First-principles data

When the (110) face of Sc₂RuPd in P4/mmm (d_slab = 6.8 Å) is calculated with DFT (PBEsol), the density of states within about 0.2 eV of the Fermi level is 0.727 states/eV per atom. When the (110) face of Hf₃Mn₂Ag in P4/mmm (d_slab = 4.4 Å) is calculated with DFT (PBEsol), the density of states within about 0.2 eV of the Fermi level is 1.177 states/eV per atom, the spin polarisation near the Fermi level is -32.82 % and the largest spin moment on one atom is 1.695 μB. We ran r2SCAN meta-GGA on Pt₅NiCu₄ in P4/mmm and found that its density of states within about 0.2 eV of the Fermi level is 0.763 states/eV per atom, its spin polarisation near the Fermi level is -25.19 % and its largest spin moment on one atom is 1.095 μB. When the (0001) face of Ru₃Co in P6₃/mmc (d_slab = 6.2 Å) is calculated with r2SCAN meta-GGA, the density of states within about 0.2 eV of the Fermi level is 1.205 states/eV per atom. When the (10-10) surface of Hf2Si in P-62m (18.8 Å film) is calculated with r2SCAN+SOC, the density of states within about 0.2 eV of the Fermi level is 0.598 states/eV per atom. When InNiGe in F-43m is calculated with rVV10, the density of states within about 0.2 eV of the Fermi level is 0.344 states/eV per atom and the mean Fermi velocity is 9.062 10⁵ m/s. When a (100) film of Nb3W4Mo4 (about 14 Å thick (on the ordered crystal's own axes), with Ta for the outermost W) is calculated with WC, the density of states within about 0.2 eV of the Fermi level is 0.760 states/eV per atom. When the (001) face of AgTeF₆ in Fm-3m (d_slab = 8.6 Å) is calculated with TM, the density of states within about 0.2 eV of the Fermi level is 0.292 states/eV per atom. We ran DFT (PBEsol) on the (010) face of Tb₂Fe₂CSi₂ in C2/m (d_slab = 5.8 Å) and found that its density of states within about 0.2 eV of the Fermi level is 2.502 states/eV per atom, its spin polarisation near the Fermi level is -68.27 % and its largest spin moment on one atom is 5.917 μB. When the (100) face of MgNi₂P₂ in I4/mmm (d_slab = 5.7 Å) is calculated with HSE06 hybrid DFT, the density of states within about 0.2 eV of the Fermi level is 0.282 states/eV per atom. When the (11-20) face of Ta₄C₂SbAs in P-6m2 (d_slab = 6.6 Å) is calculated with r2SCAN meta-GGA, the density of states within about 0.2 eV of the Fermi level is 0.522 states/eV per atom. When the (10-10) face of Fe₃Sn in P6₃/mmc (d_slab = 13.9 Å) is calculated with r2SCAN meta-GGA, the density of states within about 0.2 eV of the Fermi level is 0.545 states/eV per atom, the spin polarisation near the Fermi level is -28.97 % and the largest spin moment on one atom is 2.776 μB. We ran MS-PBEl on the (010) face of TiWB₂ in Pmc2₁ (d_slab = 9.0 Å) and found that its density of states within about 0.2 eV of the Fermi level is 0.476 states/eV per atom. We ran DFT (PBEsol) on the (010) face of Hf₃TaNb₂C₆ in C2/m (d_slab = 4.8 Å) and found that its density of states within about 0.2 eV of the Fermi level is 0.547 states/eV per atom. We ran optB88-vdW on a (110) film of ScAu (about 14 Å thick, with Mn for the outermost Sc) and found that its density of states within about 0.2 eV of the Fermi level is 0.726 states/eV per atom, its spin polarisation near the Fermi level is -18.54 % and its largest spin moment on one atom is 4.161 μB. When Ni₂SnAs in Pmmn is calculated with HSE06 hybrid DFT, the density of states within about 0.2 eV of the Fermi level is 0.344 states/eV per atom. We ran SG4 on LaNi₂GeN in Cmcm and found that its density of states within about 0.2 eV of the Fermi level is 0.582 states/eV per atom. We ran DFT (PBEsol) on a (100)-oriented film of Pd₇Ni₅ (about 11 Å thick, with gold in place of the outermost nickel) and found that its density of states within about 0.2 eV of the Fermi level is 1.507 states/eV per atom, its spin polarisation near the Fermi level is -66.80 % and its largest spin moment on one atom is 0.863 μB. When the (001) face of V₂MoO₆ in P4₂/mnm (d_slab = 16.5 Å) is calculated with DFT (PBEsol), the density of states within about 0.2 eV of the Fermi level is 0.596 states/eV per atom, the largest spin moment on one atom is 0.674 μB and the spin polarisation near the Fermi level is 40.04 %. We ran r2SCAN meta-GGA on the (11-20) face of TiIrGe in P-6m2 (d_slab = 6.4 Å) and found that its density of states within about 0.2 eV of the Fermi level is 0.757 states/eV per atom. We ran rVV10 on Hf₄C₂AsSe in P-6m2 and found that its density of states within about 0.2 eV of the Fermi level is 0.334 states/eV per atom. When the (11-20) face of LaRuCo₂ in R3m (d_slab = 4.1 Å) is calculated with DFT (PBEsol), the density of states within about 0.2 eV of the Fermi level is 1.400 states/eV per atom, the spin polarisation near the Fermi level is -39.18 % and the largest spin moment on one atom is 1.636 μB. We ran SOGGA on RuIrNi₂Al₄ in R-3m and found that its density of states within about 0.2 eV of the Fermi level is 0.532 states/eV per atom. When the (100) face of Sc₂Te in C2/m (d_slab = 15.0 Å) is calculated with DFT (PBEsol), the density of states within about 0.2 eV of the Fermi level is 1.115 states/eV per atom. When a (001)-oriented film of Ni₄Al (about 7 Å thick, with molybdenum in place of the outermost aluminum) is calculated with DFT (PBEsol), the density of states within about 0.2 eV of the Fermi level is 1.093 states/eV per atom. We ran HSE06 hybrid DFT on Y₄TaN₅ in I4 and found that its density of states within about 0.2 eV of the Fermi level is 0.202 states/eV per atom. We ran MS-B86bl on the (11-20) face of Sc₂GeTe in R3m (d_slab = 7.9 Å) and found that its density of states within about 0.2 eV of the Fermi level is 0.293 states/eV per atom. When the (010) face of Nb₅Te in Cmmm (d_slab = 20.6 Å) is calculated with HSE06 hybrid DFT, the density of states within about 0.2 eV of the Fermi level is 0.633 states/eV per atom. We ran DFT-LDA on the (110) face of NaCl-type SnAs (d_slab = 12.1 Å) (remark: doubtful) and found that its density of states within about 0.2 eV of the Fermi level is 0.430 states/eV per atom. When the (10-10) face of Ti₂Sn in P6₃/mmc (d_slab = 4.1 Å) is calculated with DFT (PBEsol) (remark: doubtful), the density of states within about 0.2 eV of the Fermi level is 2.038 states/eV per atom. When a (010) film of TaW2Mo (about 11 Å thick (on the ordered crystal's own axes), with Ti for the outermost Mo) is calculated with HSE06 hybrid DFT, the density of states within about 0.2 eV of the Fermi level is 0.576 states/eV per atom. When the (001) face of Fe₂Al₃ in I4/mmm (d_slab = 7.1 Å) is calculated with DFT (PBEsol), the density of states within about 0.2 eV of the Fermi level is 0.798 states/eV per atom and the largest spin moment on one atom is 0.000 μB.